DFT results

amorphous HfO$_2$ with 6.7 OH/nm², reaction O-H* + ZrCp(NMe2)3 → O-Zr(C5H5)(NMe2)2* + HNMe2 (ZrCp(NMe2)3 = (cyclopentadienyl)tris(dimethylamido)zirconium) at a full inhibitor layer of (dimethylamino)trimethylsilane (bound by SiMe3(NMe2) + H* → SiC3H9* + C2H7N; 2.5 per nm²), less one molecule per cell,, 1.19 nm² surface unit cell
functional: rev-vdW-DF2//r2SCAN+rVV10
remark: not checked against measurements; a higher saddle may lie on the way; an unconfirmed saddle; one patch of a glass that a learned potential made
transition-state energy (relative to the separated reactants): -0.19 eV
activation barrier (from the adsorbed state): 0.80 eV

clean (0001) surface of ruthenium, reaction Cu(dmap)2 → C10H23CuN2O2* + H* (by C-H scission; Cu(dmap)2 = bis(1-dimethylamino-2-propoxo)copper), at a gas pressure of 10 Pa, in a 1.57 nm² simulation cell
functional: transition-state theory on optB88-vdW//r2SCAN+rVV10
remark: r2SCAN+rVV10 missed its lab check on sticking probabilities; other bonds change too
log10 of the reverse rate constant in s⁻¹ (250 °C): 3.2
log10 of the reaction probability per collision (250 °C): 0.0

clean (111) surface of copper, reaction Ru(acac)2(CO)2 → Ru(acac)(CO)2* + acac* (Ru(acac)2(CO)2 = bis(acetylacetonato)dicarbonylruthenium), 1.48 nm² surface unit cell
functional: r2SCAN+rVV10
Ru-O distance at the transition state (a bond that the reaction breaks, shorter of two): 2.86 Å
Ru-O distance at the transition state (a bond that the reaction breaks, longer of two): 4.54 Å
lower bound on the transition state's imaginary frequency: 44 cm-1
zero-point correction to the transition-state energy (relative to the separated reactants): -0.12 eV

clean (110) surface of tantalum, tetrakis(dimethylamido)hafnium adsorbed, 1.23 nm² surface unit cell
functional: optB88-vdW//r2SCAN+rVV10
remark: not checked against measurements
molecular adsorption energy (negative if bound): -2.91 eV

clean (110) surface of molybdenum, reaction HfCp2Me2 → Hf(C5H5)2Me* + Me* (HfCp2Me2 = bis(cyclopentadienyl)dimethylhafnium), at a gas pressure of 10 Pa, in a 1.12 nm² simulation cell
functional: transition-state theory on r2SCAN+rVV10
remark: this method missed its lab check on sticking probabilities; a higher saddle may lie on the way; a lower path may exist; other bonds change too; the adsorbed molecule has a nearly broken bond
log10 of the prefactor of the reaction from the adsorbed state in s⁻¹ (250 °C): 12.2
log10 of the rate constant of the reaction from the adsorbed state in s⁻¹ (250 °C): 12.2

native oxide of molybdenum, modeled as amorphous MoO$_3$ with 4.1 OH per nm², reaction Mo(C6H6)2 → C12H11Mo* + H* (by C-H scission, and then H2O leaves to the gas, taking the surface's OH with it), 1.46 nm² surface unit cell
functional: r2SCAN+rVV10
remark: not checked against measurements; a structure isn't fully relaxed; one patch of a glass that a learned potential made; other bonds change too; the path was followed in a higher electronic state
reaction energy (from the separated reactants to the adsorbed products, with the surface annealed): -1.86 eV
desorption energy of the gaseous product: 0.97 eV

clean (001) surface of C54-type TiSi$_2$, reaction Hf(NMe2)4 → C8H23HfN4* + H* (by C-H scission; Hf(NMe2)4 = tetrakis(dimethylamido)hafnium) at a full inhibitor layer of butanal (bound by butanal → C4H7O* + H*; 3.8 per nm²), at a gas pressure of 10 Pa, in a 1.57 nm² simulation cell
functional: transition-state theory on r2SCAN+rVV10
remark: not checked against measurements; a product has no bond to the surface, and might desorb; an unconfirmed saddle; assumes that the H is carried off; the inhibitors move aside, over an unknown barrier; the slab has a lower form; with estimated vibrations
log10 of the net rate per site in s⁻¹, ignoring competing reactions (150 °C): -7.9
log10 of the net rate per site in s⁻¹, ignoring competing reactions (250 °C): -7.8
log10 of the net rate per site in s⁻¹, ignoring competing reactions (350 °C): -7.7

methylated amorphous SiO$_2$ with 2.8 Si-CH$_3$/nm² and 1.4 OH/nm² (model of SiOCH), bis(1-dimethylamino-2-propoxo)copper adsorbed, 1.45 nm² surface unit cell
functional: optB88-vdW//r2SCAN+rVV10
remark: not checked against measurements; one patch of a glass that a learned potential made; the slab may have a lower form
molecular adsorption energy (negative if bound): -1.66 eV

uncovered cubic TaN(100) in a distorted form, tetrakis(dimethylamido)hafnium adsorbed on a full inhibitor layer of ethanol (bound by EtOH → C2H5O* + ½ H2; 7.8 per nm²), 1.54 nm² surface unit cell
functional: r2SCAN+rVV10
remark: its electronic state is in doubt; the ideal slab's distortion is peculiar to this cell
shortest distance from the molecule's C to an inhibitor's H: 2.77 Å
height of the precursor's Hf above the undisturbed layer's top heavy atom: 4.2 Å
net Bader charge of the adsorbed molecule: 0.01 e

Si(100)-(2×1), with one OH and one H on each dimer, and every OH on the same side of the row, HfCl4 adsorbed on a full inhibitor layer of (dimethylamino)trimethylsilane (bound by SiMe3(NMe2) + H* → SiC3H9* + C2H7N; 3.4 per nm²), less one molecule per cell,, 1.18 nm² cell
functional: transition-state theory on r2SCAN+rVV10
remark: not checked against measurements; with estimated vibrations
Arrhenius activation energy of molecular desorption (250 °C): 0.98 eV
log10 of the prefactor of molecular desorption in s⁻¹ (250 °C): 18.2
log10 of the rate constant of molecular desorption in s⁻¹ (150 °C): 6.5
log10 of the rate constant of molecular desorption in s⁻¹ (250 °C): 8.8
log10 of the rate constant of molecular desorption in s⁻¹ (350 °C): 10.3

clean (110) surface of tungsten, reaction [C6H5N]H* + HfCp(OMe)3 → [C6H5N]Hf(C5H5)(OMe)2* + MeOH (HfCp(OMe)3 = (cyclopentadienyl)trimethoxohafnium) at a full inhibitor layer of aniline (bound by aniline → C6H6N* + ½ H2; 2.7 per nm²), at a gas pressure of 10 Pa, in a 1.48 nm² simulation cell
functional: transition-state theory on rev-vdW-DF2//r2SCAN+rVV10
remark: not checked against measurements; with estimated vibrations
Arrhenius activation energy of the reaction from the adsorbed state (250 °C): 0.83 eV
log10 of the rate constant of the reaction from the adsorbed state in s⁻¹ (250 °C): -0.9
log10 of the reverse rate constant in s⁻¹ (250 °C): 11.2
log10 of the reaction probability per collision (250 °C): -13.1

Si$_{0.5}$Ge$_{0.5}$(100)-(2×1):H (1 H per dimer atom), reaction Si-H* + MoO2Cl2 → Si-(MoO2Cl2·H)*, 1.22 nm² surface unit cell
functional: rev-vdW-DF2//r2SCAN+rVV10
remark: not checked against measurements; one random arrangement of the alloy
reaction energy (from the separated reactants to the adsorbed products): -0.56 eV